Computed values

Formula, Space group, Case, Theory, Remark, Result
zincblende SiC, -, Co in an interstitial position (Co_i), HSE06, a lower state may be missing; less sure for a partly filled d or f shell; this method missed its lab check, transition level above valence band (+1/0) 1.52 eV; transition level below conduction band (+1/0) 0.71 eV; transition level above valence band (0/-1) 1.98 eV; transition level below conduction band (0/-1) 0.25 eV
InGaZnO4, P2/m, "interstitial H next to interstitial O, with its cations ordered, in its lowest form at each charge", r²SCAN, not checked against measurements, transition level above valence band (+1/-1) 0.95 eV; pressure coefficient of the transition level's height above the valence band (+1/-1) -10 meV/GPa; pressure coefficient of the transition level's depth below the conduction band (+1/-1) 30 meV/GPa
interstitial vanadium inside the layer in free-standing monolayer 2H-WSe2, -, -, dielectric-dependent range-separated hybrid r2SCAN, the same atoms are lower as another defect; such values missed their lab check, transition level above valence band (+1/0) 1.33 eV; transition level below conduction band (+1/0) 1.25 eV; transition level relative to the vacuum level (+1/0) -4.44 eV; transition level above valence band (0/-1) 2.32 eV; transition level below conduction band (0/-1) 0.26 eV; transition level relative to the vacuum level (0/-1) -3.45 eV
alpha-TeO2, P41212, Cl on O's site, DD-RSH-CAM, the host's gap may be too wide; this method missed its lab check, transition level above valence band (+1/-1) 3.34 eV; transition level below conduction band (+1/-1) 1.59 eV
hexagonal CdSe, -, Ru in an interstitial position (Ru_i), DD-RSH-CAM, "a lower state may be missing; spin-orbit coupling matters here, and is left out; less sure for a partly filled d or f shell; this method missed its lab check", transition level above valence band (+2/+1) 0.58 eV; transition level below conduction band (+2/+1) 1.52 eV
ferroelectric orthorhombic HfO2, -, "C on the O site (C_O), minimum-energy configuration at every charge state", r²SCAN, not checked against measurements, transition level above valence band (-1/-2) 2.38 eV; pressure coefficient of the transition level's height above the valence band (-1/-2) 20 meV/GPa; pressure coefficient of the transition level's depth below the conduction band (-1/-2) -9 meV/GPa
GaN, -, "Hg on the Ga site (Hg_Ga), total magnetization (μB): 2 for q = +1, 1 for q = 0", r²SCAN, one charge would lose its carrier to a band; this method missed its lab check, transition level above valence band (+1/0) -0.03 eV; transition level below conduction band (+1/0) 2.40 eV
hexagonal La2O3, P-3m1, Bi on La's site, G0W0@r2SCAN + r2SCAN relaxation energies, "spin-orbit coupling matters here, and is left out; r2SCAN misplaces the host's 4f levels; the host's gap may be too narrow; not converged with the cell's size; not checked against measurements", transition level above valence band (0/-2) 4.24 eV
W-site Na in free-standing 2H-WS2 single layer, -, -, HSE06, such values missed their lab check, transition level above valence band (+1/0) 0.23 eV; transition level below conduction band (+1/0) 2.13 eV; transition level relative to the vacuum level (+1/0) -5.88 eV; transition level above valence band (0/-1) 1.17 eV; transition level below conduction band (0/-1) 1.19 eV; transition level relative to the vacuum level (0/-1) -4.94 eV
alpha-Al2O3, R-3c, Cu on Al's site, DD-RSH-CAM, less sure for a partly filled d or f shell; the carriers may be the host's own; a charge may not be stable; the host's gap may be too wide; this method missed its lab check, transition level above valence band (+2/+1) 1.05 eV; transition level below conduction band (+2/+1) 8.93 eV
GaP, -, Mo in an interstitial position (Mo_i), DD-RSH-CAM, a lower state may be missing; less sure for a partly filled d or f shell; this method missed its lab check, transition level above valence band (+2/+1) 0.55 eV; transition level below conduction band (+2/+1) 1.76 eV; transition level above valence band (+1/0) 1.09 eV; transition level below conduction band (+1/0) 1.22 eV
ferroelectric orthorhombic ZrO2, -, N in an interstitial position (N_i), HSE06, a lower state may be missing; the host's gap may be too narrow; this method missed its lab check, transition level above valence band (+3/+1) 1.62 eV; transition level below conduction band (+3/+1) 3.91 eV; transition level above valence band (+1/0) 2.27 eV; transition level below conduction band (+1/0) 3.25 eV; transition level above valence band (0/-1) 2.83 eV; transition level below conduction band (0/-1) 2.69 eV